| formula | space group | case | method | remark | result |
|---|---|---|---|---|---|
| MgAl7 | Fm-3m | (100) surface, ending in 4 Al over MgAl3 | r²SCAN | - | workfunction 4.40 eV |
| tetragonal V₂O(PO₄) | - | (1 1 0) facet, half a layer of V₂O₄ termination above OP, V₂O₄ and OP | r²SCAN | - | isotropic part of the surface stress tensor (positive for tension) 0.7 N/m |
| CaS₂O₆ | R3 | - | r²SCAN+rVV10 | - | minimum sulfur–oxygen bond distance d_min 1.46 Å; minimum calcium–oxygen bond distance d_min 2.35 Å |
| (GaₓB₁₋ₓ)₂Se₃ (x = 0.625) | Cc | random solid solution | r²SCAN | - | average volume per atom 22.1 Å³/atom |
| Ca₂MnGaO₅(1 1 0) | Ima2 | Mn termination above CaO and, on the other side, CaO termination above 2 O | r²SCAN | - | average surface energy 1.48 J/m^2; mean direction-averaged surface stress (tensile positive) 0.6 N/m |
| Ni₃Si₀.₇₅Fe₀.₂₅ | Pm3̄m | random solid solution | r²SCAN | - | average sphere-integrated spin moment magnitude per Ni atom 0.33 μB; average sphere-integrated spin moment magnitude per Fe atom 3.25 μB |
| Cu₂HgSiSe₃S | Pmn2₁ | random solid solution | HSE | - | calculated band gap 1.19 eV |
| wurtzite BeO(101̄0) | - | BeO termination above BeO | r²SCAN | - | height of occupied surface states above the valence-band maximum (VBM) 0.24 eV; lowest empty surface level below the bottom of the conduction band 1.86 eV; isotropic part of the surface stress tensor (positive for tension) -0.9 N/m |
| PbₓCa₁₋ₓS (x = 0.255) | Fm3̄m | random solid solution | r²SCAN+rVV10 | - | formation energy -2.01 eV per atom |
| SnO2 | P42/mnm | F migration by the vacancy mechanism, rutile, on O's site, paired with a vacancy of O, charge +3 | r²SCAN | The guest and the vacancy have formal charges of one sign, so they may repel, and be kept together only by the definition | ΔEm for 3D migration 1.46 eV; maximum saddle-point energy of jumps in which the solute moves 0.99 eV |
| Ca₂Al₂Hf₂O₉ | Pbcn | antisite hafnium on the aluminum sublattice (Hf_Al) | r²SCAN with HSE06 band edges | - | unpaired electron number in the q = +1 state 0.00; unpaired electron number in the q = 0 state 1; unpaired electron number in the q = -1 state 0.00; unpaired electron number in the q = -2 state 1; unpaired electron number in the q = -3 state 0.00 |
| SrAgScTe₃ | Pnma | vacancy on the scandium sublattice (V_Sc) | HSE | - | (+/-) thermodynamic transition level above the valence band edge 0.15 eV; (+/-) thermodynamic transition level below the conduction band edge 1.00 eV; (-/2-) thermodynamic transition level above the valence band edge 0.23 eV; (-/2-) thermodynamic transition level below the conduction band edge 0.92 eV; (2-/3-) thermodynamic transition level above the valence band edge 0.32 eV; (2-/3-) thermodynamic transition level below the conduction band edge 0.82 eV |
| CuTa₂O₆(1 1 0) | P4₂/mnm | 3 O termination above Cu₂Ta₄O₆ | r²SCAN | - | surface energy σ 0.98 J/m^2 |
| Hf₃SnO₈ | P2 | vacancy on the tin sublattice (V_Sn) | r²SCAN with HSE06 band edges | - | unpaired electron number in the q = -3 state 1; unpaired electron number in the q = -4 state 0.00 |
| La₈GeAs₃Se₄(011̄2) | R3̄m | La₄As₂Se₂ termination above La₄GeAsSe₂ | r²SCAN+rVV10 | - | workfunction 2.74 eV |
| Ga₂TeSe₄ | I4/m | self-trapped hole polaron | r²SCAN+rVV10 | no self-trapped carrier was found | self-trapping energy EST 0.00 eV |
| PdGeS₃ | C2/m | nitrogen dopant on a sulfur site (N_S), Wyckoff 4i, at 0.13 0 0.97 in direct coordinates | r²SCAN+rVV10 with HSE06 band edges | - | unpaired electron number in the q = 0 state 1; unpaired electron number in the q = -1 state 0.00 |
| YMgZn₁₋ₓAlₓ (x = 0.238) | P6̄2m | random solid solution | r²SCAN | - | ⟨dNN(Y–Zn)⟩ 3.09 Å; ⟨dNN(Y–Al)⟩ 3.13 Å; ⟨dNN(Mg–Zn)⟩ 2.85 Å; ⟨dNN(Mg–Al)⟩ 2.85 Å |
| bulk 2H-WS₂ | P6₃/mmc | diffusion of interstitial tantalum, q = 0, unpaired electrons: 5 | r²SCAN | If the spin changes on the way, to 1 unpaired electrons, the barrier in r2SCAN could be as low as 1.19 eV; If the spin changes on the way, to 1 unpaired electrons, the barrier in HSE06 could be as low as 1.63 eV; If the spin changes on the way, to 3 unpaired electrons, the barrier in r2SCAN could be as low as 1.25 eV; If the spin changes on the way, to 3 unpaired electrons, the barrier in HSE06 could be as low as 1.65 eV | (0 0 1) in-plane migration barrier 1.91 eV; upper limit on E_mig for 3D diffusion 3.21 eV |
| Ag₂W₂O₇(1 0 0) | P1̄ | O termination above O and O | r²SCAN | - | calculated band gap energy at the crystal face 1.81 eV |
| BaRhIn₄ | Pmma | barium vacancy diffusion, path: the easiest | r²SCAN on a learned potential's paths | - | barrier height for migration 1.79 eV |
| Sn₂O(CN₂) | Pccn | sulfur dopant on a nitrogen site (S_N), assuming phase equilibrium with the bulk decomposition products | r²SCAN with HSE06 band edges | further charges may be stable | formation energy (charge +1, Fermi level at VBM) 1.47 eV; formation energy (charge -1, Fermi level at VBM) 3.74 eV |
| Rb₂UO₄(0 0 1) | I4/mmm | Rb termination above O | r²SCAN | - | calculated band gap energy at the crystal face 2.16 eV |
| Ca₂Pb | Pnma | antimony dopant on a lead site (Sb_Pb), growth conditions giving the lowest defect formation energy | r²SCAN with HSE06 band edges | further charges may be stable | formation energy with the Fermi level at midgap 0.22 eV |
| hexagonal CdS | - | lithium dopant on a cadmium site (Li_Cd), growth conditions giving the lowest defect formation energy | r²SCAN+rVV10 with HSE06 band edges | further charges may be stable | formation energy with the Fermi level at midgap 0.39 eV |
| PdTi2S6 | P-1 | - | r²SCAN+rVV10 | - | formation energy -1.00 eV per atom |
| olivine-type Mg₂SiS₄ | Pnma | antisite silicon on the sulfur sublattice (Si_S), Wyckoff position 8d at (0.17, 0.52, 0.25), chemical potential limit that minimizes the defect formation energy | r²SCAN with HSE06 band edges | further charges may be stable | formation energy (charge +4, Fermi level at VBM) -1.13 eV; formation energy (charge +3, Fermi level at VBM) -0.31 eV; formation energy (charge +2, Fermi level at VBM) 0.07 eV; formation energy (charge +1, Fermi level at VBM) 1.58 eV; formation energy (charge 0, Fermi level at VBM) 3.62 eV; formation energy (charge -1, Fermi level at VBM) 6.12 eV |
| Sr₃YFeO₆(112̄0) | R3̄c | 2 Sr termination above 2 O, from the bulk band edges | HSE | - | electron affinity 0.71 eV |
| TlEuMo₂O₈(1 0 0) | P4/nnc | 2 O termination above 2 O and TlEuMo₂ | r²SCAN | - | O surface-atom displacement along the outward normal, referenced to the slab center 0.01 Å |
| ZnPt₃O₆(1 1 0) | Cmmm | half a layer of ZnPt termination above 2 O | r²SCAN | - | surface energy σ 2.13 J/m^2 |
| GaAs | - | gallium–tin defect pair (Ga_As–Sn_Ga) | r²SCAN | Ga_As–Sn_Ga(-1) can rearrange into a lower defect | pair binding energy for (Ga_As-Sn_Ga)′ from Ga_As′′ + Sn_Ga• (positive means attraction) 1.07 eV |
| In3AlAs4 | P-43m | neutral As vacancy, As-rich | r²SCAN+rVV10 | - | unrelaxed formation energy E_f 3.43 eV |